h-boron nitride (space group No. 194), silver in an interstitial position (Ag_{i}) by HSE06 (remark: a lower state may be missing; less sure for a partly filled d or f shell; a charge may not be stable; the host's gap may be too narrow; this method missed its lab check) => transition level above valence band (+1/0) 4.24 eV, transition level below conduction band (+1/0) 1.27 eV, transition level above valence band (0/-1) 4.33 eV, transition level below conduction band (0/-1) 1.19 eV
layered hexagonal (held flat) AlN with B on 4.17% of the cation sites, clamped to the wurtzite phase's (0001) plane at +1% biaxial strain, one quasi-random Al46B2N48 cell by PBEsol (remark: not checked against measurements) => lattice constant a 3.122 Å, lattice constant c 4.422 Å
H2S adsorbed on bare Ni(111), coverage 1.20 per nm², intact by r2SCAN+rVV10 (remark: at best metastable, as a reacted form is lower in r2SCAN+rVV10) => shortest bond from adsorbate S to surface Ni 2.16 Å, largest change in S-H bond length on adsorption 0.020 Å
low-density amorphous InGaZnO4 (4.75 g/cm³), O atom (neighbours Ga at 1.84 Å (which has 4 O), Zn at 1.89 Å (3 O), In at 2.09 Å (4 O); 2.82 Å from the defect) at an O vacancy (charge +2; the missing O was bonded to 1 In, 1 Ga and 1 Zn; nearest metals In at 2.3 Å, Zn at 2.4 Å, Ga at 2.7 Å, Zn at 2.9 Å and Zn at 3.5 Å) by r²SCAN (remark: such values missed their lab check; a learned potential made the glass; includes a lasting rearrangement of the glass) => quadrupole coupling C_Q of ¹⁷O 5.50 MHz, field-gradient asymmetry η 0.15
amorphous In-Ga-O with In:Ga = 1:1, O atom (bonded to 2 In and 2 Ga; 2.76 Å from the defect) at an O vacancy holding one H (charge +1; as H on metal; the missing O was bonded to 1 In and 2 Ga; nearest metals Ga at 1.8 Å, In at 2.0 Å, Ga at 2.7 Å, Ga at 3.0 Å and In at 3.2 Å) by r²SCAN (remark: such values missed their lab check; a learned potential made the glass) => quadrupole coupling C_Q of ¹⁷O -2.91 MHz, field-gradient asymmetry η 0.64
amorphous HfO2 with 6.7 OH per nm², reaction O-H* + HfCp2Cl2 → O-Hf(C5H5)Cl2* + CpH (HfCp2Cl2 = dichlorobis(cyclopentadienyl)hafnium) at a full inhibitor layer of acetylacetone (enol) (bound by Hacac + OH* → C5H7O2* + H2O; 3.3 per nm²), 1.19 nm² cell, gas at 10 Pa by transition-state theory on optB88-vdW//r2SCAN+rVV10 (remark: not checked against measurements; from a constrained structure, not a true saddle; one patch of a glass that a learned potential made; with estimated vibrations) => log10 of the rate constant of the reaction from the adsorbed state in s⁻¹ (250 °C) -27.1
decomposition of adsorbed cyclo[C(CH2CH3)(SiH3)CHCHCHCH] to surface-bound ethylcyclopentadienyl and SiH3 on the ruthenium/silicon-terminated (110) face of CsCl-structured RuSi by RPBE//rev-vdW-DF2 (remark: it probably has a faster way to split) => activation barrier from the adsorbed reactant 0.89 eV, energy of the transition state relative to the gas-phase reactant 0.29 eV
silanol-terminated SiO2(101) in the α-cristobalite structure, αOH = 4.9 OH/nm² (single silanols only), reaction O-Si(OEt)3* + H2O → O-Si(OH)(OEt)2* + EtOH (co-reactant's ligand exchange; following O-H* + Si(OEt)4 → O-Si(OEt)3* + EtOH; the grafted Si is bonded to one O of the surface), 1.63 nm² surface cell by r2SCAN+rVV10 => zero-point correction to the adsorption energy before reaction 0.11 eV, zero-point correction to the reaction energy (from the separated reactants to the separated products) 0.05 eV
O_i defect in amorphous In-Zn oxide, cation ratio In:Zn = 1:1, at a site where it rests at charge 0 as a peroxide ion, with O bonded to Zn at 2.08 Å, In at 2.18 Å, and O bonded to Zn at 1.96 Å, In at 2.19 Å, Zn at 2.36 Å by HSE06 (relaxed in HSE06) (remark: a learned potential made the glass; not checked against measurements, and a related check on crystals missed; one site in one model) => transition level below conduction band (0/-1) 0.31 eV, transition level below conduction band (-1/-2) 1.08 eV, transition level above valence band (0/-2) 1.47 eV, transition level above valence band (0/-1) 1.86 eV, transition level above valence band (-1/-2) 1.09 eV
pair of neutral Cl and V atoms in vacuum, putative electronic ground state by scalar-relativistic r2SCAN => energy of the next electron configuration found above the lowest (2 Å apart) 0.04 eV
Sr/Hf co-substituted wurtzite AlN with cation-site fractions of 25% Sr and 25% Hf, unstressed, disorder represented by a single Al24Sr12Hf12N48 quasirandom cell by LDA (remark: the same calculation in HSE06 missed its lab check) => theoretical band gap (counting any defect levels) 1.40 eV
wurtzite zinc oxide (space group No. 186), substitutional carbon on the oxygen site (C_{O}), energetically preferred configuration in each charge state by DD-r2SCAN (remark: not checked against measurements) => relaxation volume (charge -1, Fermi level at the valence band top) 2.8 Å³, relaxation volume (charge -1, Fermi level at the conduction band bottom) 0.3 Å³, slope of the formation energy with tensile biaxial strain in the (001) plane (charge -1, Fermi level at the valence band top) -23 meV/%, slope of the formation energy with tensile strain under uniaxial stress along [100] (charge -1, Fermi level at the valence band top, minimum over orientations) -28 meV/%, slope of the formation energy with tensile strain under uniaxial stress along [100] (charge -1, Fermi level at the valence band top, maximum over orientations) 4 meV/%